Computed values

[vdW-DF-cx] rubidium manganese vanadium bromide RbMnVBr6 (space group P312), (11-20) surface plane, 13.3 Å thick film: magnetic moment per atom = 0.78 μ_B/atom
[DFT-PBEsol] LaBi3 intermetallic (space group I4/mmm), (100) surface plane, 4.7 Å thick film: surface energy σ = 0.64 J/m2